According to HSE06-D3(BJ)//r²SCAN+rVV10, a full inhibitor layer of 1-hexyne (bound by BuCCH + H* → C6H11*) on OH-terminated amorphous SiO2 (4.1 OH nm⁻²) (supercell area 1.45 nm², surface density 3.4 molecules per nm²) (remark: r2SCAN+rVV10 missed its lab check on layers' densities and losses; one patch of a glass that a learned potential made; the slab has a lower form; this layer may not form) has a mean reaction energy per molecule of -1.76 eV and a reaction energy of putting back the most weakly held molecule of -1.60 eV.
At the optB88-vdW//r²SCAN+rVV10 level, a full inhibitor layer of octylphosphonic acid (bound by OctPO3H2 + NH2* → PC8H18O3* + NH3) on amorphous Si3N4 with surface densities of 4.3 NH2 and 4.3 NH per nm² (supercell area 1.16 nm², surface density 4.3 molecules per nm²) (remark: r2SCAN+rVV10 missed its lab check on layers' densities and losses; one patch of a glass that a learned potential made; the slab has a lower form) shows a mean reaction energy per molecule of -1.97 eV and a reaction energy of putting back the most weakly held molecule of -1.95 eV.